DFT results

| Formula | Symmetry | System | experiment | Method | Computed VBM–CBM gap [eV] |
|---|---|---|---|---|---|
| D022 Ni3W | - | - | - | HSE06 | 0.00 |
| AlN | Fm-3m | - | AlN (phase not stated): band gap = 6.2 eV (298 K, second group's measurement, ±0.1 eV, optical absorption) | HSE06 | 6.12 |
| ordered Lu2S2Te0.5Se0.5 | C2/m | - | - | HISS+SOC | 2.87 |
| Ba2As | Fm-3m | - | - | rSCAN | 0.00 |
| ScPtZn2 | Fm-3m | - | - | GGA-PBEsol | 0.00 |
| Sc2SSe2 | Immm | at 1 gigapascals | - | LDA | 0.00 |
| CsPbBr3 | R-3c | - | - | B3LYP | 3.25 |
| ordered In0.5Ga0.25Al0.25Sb0.75As0.25 | P1 | biaxially strained by -2% in the (001) plane | - | HSE06 | 0.89 |
| VNbMgO2F8 | Cm | uniaxial ε_[100] = +3.6%, ε⊥ = 0 | - | HSE06+D3(BJ) | 4.80 |
| YLaTe2F2 | P2/m | - | - | LDA | 0.45 |
| PdFrH2 | Cmcm | - | - | HSE06 | 0.00 |
| RhNiRu | I4mm | - | - | TM | 0.00 |
| HfZnO3 | R-3 | - | - | PBE0 | 6.46 |
| beta-GaN | - | biaxially strained by -2.4% in the (001) plane | unstrained GaN (zincblende, F-43m): band gap = 3.3 eV (0 K, direct) | GGA-PBEsol | 1.80 |
| TiSi3O8 | Pmmm | - | - | r²SCAN | 1.49 |
| hexagonal Na3Sb | - | at 2 gigapascals | Na3Sb (α, P63/mmc) at ambient pressure: band gap = 1.1 eV | TPSSh | 1.27 |
| MgScCu2 | Fm-3m | +1% biaxial strain in the (111) plane | - | r²SCAN | 0.00 |
| 15R-SiC | - | biaxially strained by +0.8% in the (11-20) plane | unstrained SiC (15R, R3m): band gap = 2.99 eV (4.2 K) | r2SCAN+D3(BJ) | 2.23 |
| ordered Mg0.75Zn0.25O | C2/m | biaxially strained by -0.8% in the (010) plane | - | HSE06 | 5.21 |
| Ga3BAs4 | P-4m2 | - | - | HSE06 | 1.20 |
| ordered Ba0.5Sr0.5Sc2S2Se2 | C222 | at 4 gigapascals | - | HSE06 | 2.90 |
| AlCu3NbTi | Amm2 | same cell size and shape as TiNbRu3Al | - | HSE12s | 0.00 |
| NaYO2 | P63/mmc | +2% uniaxial strain along [11-20] | - | r²SCAN | 4.51 |
| ordered ZnS0.4Se0.2Te0.4 | Cm | biaxially strained by +2% in the (001) plane | - | DD-r2SCANH+SOC | 2.20 |
| MgSbO2F | P21/m | uniaxial ε_[001] = +2%, ε⊥ = 0 | - | BEEF-vdW | 3.59 |
| MgK2H3F | Immm | at 4.5 gigapascals | - | HSE06 | 4.93 |
| Sn2Al3RhSc3 | P-62m | - | - | r²SCAN | 0.00 |
| Pt3Y2Ca | P4/mmm | same cell size and shape as CaSc2Pt3 | - | HSE12s+SOC | 0.00 |
| RuBaP | P4/nmm | same cell size and shape as SrRuP | - | HISS | 0.00 |
| Ga3PAsSb | Cm | - | - | B3LYP | 1.38 |
| ordered Cd0.4Zn0.6O | Cm | [100] axis strained uniaxially by +2.4% | Cd0.4Zn0.6O (alloy, wurtzite, P63mc): optical gap = 2.95 eV (direct, electrodeposited polycrystalline film, optical transmission) | DD-RSH-CAM | 2.42 |
| CaAu2GeS4 | I222 | - | - | r²SCAN | 1.48 |